## TiV$_4$Ru$_5$ in P4/mmm
DFT-r2SCAN results
shear modulus: 102 GPa
Young's modulus: 269 GPa
Poisson ratio: 0.32
density: 9.22 g/cm³
hydrostatic bulk modulus: 243 GPa
universal anisotropy index: 0.01